Ag on Si's site at the 90° Shockley partial in Si [Fd-3m] (Burgers vector 1/6⟨112⟩, line along ⟨110⟩, glide plane (111), core structure: glide set, with the double-period reconstruction, one defect per 15.4 Å of line) was studied in dielectric-dependent r²SCAN hybrid on r²SCAN geometries (remark: the same calculation in r2SCAN missed its lab check), where its binding energy to the dislocation (positive if they attract, Fermi level at mid-gap, charge -1 at the core and 0 in the bulk) equals 1.34 eV.

Ge substituting for Si at the Si core of an intrinsic (vacancy-type) Frank partial in hexagonal SiC [P63mc] (4H, 1/4[0001] Burgers vector, ⟨11-20⟩ line, (0001) fault, lowest core configuration found, one defect per 12.3 Å of dislocation line) was studied in r2SCAN meta-GGA (remark: this method missed its lab check in Si), where its binding energy to the dislocation (positive if they attract, Fermi level 0.57 eV above the valence band) equals 0.41 eV and its binding energy to the dislocation (positive if they attract, Fermi level 1.74 eV above the valence band) equals 0.41 eV.

Within r2SCAN meta-GGA, H interstitial at the perfect screw (0°) dislocation in cubic GaAs [F-43m] (Burgers vector 1/2⟨110⟩, line along ⟨110⟩, core structure: glide set, reconstructed with a double period, one defect per 16.0 Å of line) (remark: this method missed its lab check in Si) is found to have a binding energy to the dislocation (positive if they attract, charge +1) of 1.35 eV and a binding energy to the dislocation (positive if they attract, charge -1) of 1.56 eV.

Ge_In at the In core of the 90° Shockley partial dislocation in cubic InP [F-43m] (Burgers vector 1/6⟨112⟩, line along ⟨110⟩, glide plane (111), core structure: glide set, with the double-period reconstruction, one defect per 16.7 Å of line) was studied in HSE06 on r²SCAN geometries (remark: the same calculation in r2SCAN missed its lab check in Si; includes the potential of a charged line, which depends on the cell), where its binding energy to the dislocation (positive if they attract, Fermi level 0.82 eV above the valence band) equals 0.93 eV and its binding energy to the dislocation (positive if they attract, Fermi level 1.35 eV above the valence band) equals 0.93 eV.